Computed values

compound  space group  system  method  remark  result
surface step Si(CH3)(CHCH2)* → SiCH3* + CH2CH* on aluminum/copper-terminated η2-CuAl(001), cell axes b < c < a  -  -  harmonic transition-state theory on RPBE//rev-vdW-DF2  -  lg(k_fwd/s⁻¹) at 200 °C 3.3; lg(k_fwd/s⁻¹) at 300 °C 5.2; lg(k_fwd/s⁻¹) at 400 °C 6.5; lg(k_rev/s⁻¹) at 300 °C, site-normalised, unit coverages 5.6
Sc in place of Zn at the 180° domain wall on (21-30) in wurtzite ZnO  -  an IDB* with a kink every 2½ cells, whose step moves those kinks, charge +1, one defect per 89 Å² of wall  LDA on r2SCAN+rVV10 geometries  not checked against measurements; uncorrected for its images' field, which can attract the wall  energy barrier for the domain wall to step through the defect in the easier direction 0.226 eV; domain-wall step barrier through the defect, harder direction 0.226 eV; overall migration barrier of the domain wall past the defect in the easier direction 0.583 eV; overall migration barrier of the domain wall past the defect in the harder direction 0.583 eV
TiN  Fm-3m  ordered alloy formed by replacing 1 out of every 8 N atoms with C, neutral Ti8N7C cell of symmetry Fm-3m, in tension along [100], other stresses relaxed  DFT-r2SCAN  -  deformation energy ΔE at 1% strain in tension 1.7 meV atom⁻¹; deformation energy ΔE at 2.5% strain in tension 9.5 meV atom⁻¹; deformation energy ΔE at 5% strain in tension 33.8 meV atom⁻¹; deformation energy ΔE at 7.5% strain in tension 68.1 meV atom⁻¹; deformation energy ΔE at 10% strain in tension 109.0 meV atom⁻¹; deformation energy ΔE at 12.5% strain in tension 153.0 meV atom⁻¹
MnCl2(10-14) surface  -  reaction Mn(OiPr)* + Cl* → Mn vacancy + MnCl(OiPr)(g) at a top Mn atom (originally bonded to 5 Cl), periodic surface cell, 1.58 nm² in area  ωB97M-V//r2SCAN+rVV10  not checked against measurements  etch product desorption energy 3.53 eV
monoclinic HfO2(001) hydroxylated to 7.6 bridging OH/nm²  -  reaction O-H* + O-Ti(OiPr)3* → (O)2Ti(OiPr)2* + iPrOH (later ligand exchange; following O-H* + Ti(OiPr)4 → O-Ti(OiPr)3* + iPrOH; the grafted Ti is bonded to two O and one OH of the surface), simulation box cross-sectional area: 1.06 nm2  r2SCAN+rVV10  -  post-step minus pre-step surface dipole moment per cell (outward positive, any released gas excluded) 0.07 e Å
Mg-doped wurtzite BeO with Mg on 25% of cation sites  -  cell relaxed to zero stress, single Be36Mg12O48 SQS, all units switched together via the layered hexagonal phase  r2SCAN+rVV10  this method missed its lab check; real films switch at far lower fields  theoretical intrinsic coercivity from the steepest slope of the polarization-reversal path, forward 38.1 MV/cm; intrinsic coercive field from the maximum slope of the switching path, backward 35.8 MV/cm
Ga-Zn-O in the amorphous phase (Ga:Zn at. ratio 1:1)  -  O atom (bonded to 2 Ga and 1 Zn; 2.79 Å from the defect) at an O vacancy (charge 0; the missing O was bonded to 2 Ga and 1 Zn; nearest metals Ga at 1.2 Å, Ga at 1.6 Å, Zn at 2.1 Å, Zn at 2.8 Å and Ga at 3.2 Å)  DFT-r2SCAN  not checked against measurements; a learned potential made the glass; with the core hole its sign may differ  initial-state O 1s core-level shift (CLS) from the mean O binding energy in the defect-free film 0.08 eV; initial-state chemical shift of the O 1s XPS binding energy from the same atom's defect-free value -0.09 eV
MoSi2  P6222  C40 structure, in shear on (0001) along [-12-10], other stresses relaxed  DFT-r2SCAN  treated as a metal, though r2SCAN gives it a small gap  shear stress based on instantaneous area at a shear strain γ of 24.5% 0.46 GPa